DFT results

We ran r2SCAN on V10Mn in C2/m and found that its plasma energy ħω_p is 3.31 eV, its rms Fermi velocity ⟨v_F²⟩^(1/2) is 2.10 ×10⁵ m/s, its figure of merit ρ_0λ is 10.6 ×10⁻¹⁶ Ω m², its ω_p,min is 3.08 eV, its maximum Drude plasma frequency is 3.46 eV and its product of bulk resistivity and mean free path (ρ_0λ) along the optimal axis is 9.52 ×10⁻¹⁶ Ω m².
When Ag2Au2Ga in Cmcm, #63 is calculated with r2SCAN, the plasma energy ħω_p is 6.89 eV, the rms Fermi velocity ⟨v_F²⟩^(1/2) is 10.1 ×10⁵ m/s, the figure of merit ρ_0λ is 11.1 ×10⁻¹⁶ Ω m², the ω_p,min is 6.39 eV, the maximum Drude plasma frequency is 7.42 eV and the product of bulk resistivity and mean free path (ρ_0λ) along the optimal axis is 9.91 ×10⁻¹⁶ Ω m².
We ran r2SCAN on Ir7Zn5B3 in Pmma, #51 and found that its plasma energy ħω_p is 4.20 eV, its rms Fermi velocity ⟨v_F²⟩^(1/2) is 5.69 ×10⁵ m/s, its figure of merit ρ_0λ is 16.8 ×10⁻¹⁶ Ω m², its ω_p,min is 2.31 eV, its maximum Drude plasma frequency is 6.08 eV and its product of bulk resistivity and mean free path (ρ_0λ) along the optimal axis is 8.49 ×10⁻¹⁶ Ω m².
When TiTaAuC in R3m, #160 is calculated with r2SCAN, the plasma energy ħω_p is 2.41 eV, the rms Fermi velocity ⟨v_F²⟩^(1/2) is 3.56 ×10⁵ m/s, the figure of merit ρ_0λ is 31.7 ×10⁻¹⁶ Ω m², the ω_p,min is 1.64 eV, the maximum Drude plasma frequency is 2.72 eV and the product of bulk resistivity and mean free path (ρ_0λ) along the optimal axis is 25.2 ×10⁻¹⁶ Ω m².